Simulation summary

WVS4, sheet by PW91 => electronic density of states near the Fermi level (within about 0.4 eV) 0.473 states/eV per atom
Al2GaSb3 (11-20) surface (space group P3m1), film thickness 4.4 Å by GGA-PBE => conduction band minimum below the vacuum level 3.7 eV